Computed values

SF$_{6}$ on the chlorinated ($\bar{1}$11) surface of monoclinic HfO$_{2}$, carrying 2.3 terminal and 6.9 bridging Cl per nm², molecularly adsorbed at 0.76 per nm² by r²SCAN+rVV10 -> nearest nonbonded approach of adsorbate F to surface Cl 3.16 Å, maximum adsorption-induced S–F bond length change 0.007 Å